Computed values

According to r2SCAN+rVV10, Ba4AgAl [P4/mmm, #123] has an EFG asymmetry (Ag) of 0.00 and an EFG asymmetry (Al) of 0.00.